crystal; space group; system; theory; remark; result
SnGeO2; #129; neutral germanium on the tin site, 32-atom supercell, referenced to the pure elements; SevenNet-0 (machine-learned potential); doubtful: it includes the strain energy of another functional's geometry; E_f 0.04 eV
wurtzite boron phosphide(10-10); #186; d_slab = 8.3 Å; PET-OMat-S (machine-learned potential); -; surface energy per unit area 1.56 J/m2